Calculations on HgS4SiSr (space group I-4) with DD-RSH-CAM with spin-orbit coupling yield a theoretical band gap Eg of 2.88 eV.